DFT results

When ReMoTe4 in #187 (at 0.5 GPa) is calculated with DFT-LDA, the D(E) averaged from about 0.2 eV below to about 0.2 eV above E_F is 0.666 states/eV per atom, the degree of spin polarisation around E_F is 6.04 % and the maximum local spin moment is 0.174 μ_B. We ran AM05 on B2 PdMg (+3% uniaxial strain along [001]) and found that its D(E) averaged from about 0.2 eV below to about 0.2 eV above E_F is 0.390 states/eV per atom, its avg. Fermi velocity v_F is 6.562 10⁵ m/s and its uniaxial stress σ (positive in tension) is -0.336 GPa.